Calculated properties

K6AuH2F3 in C2/m, #12
functional: DFT (r2SCAN)
formation enthalpy: -1.5 eV atom⁻¹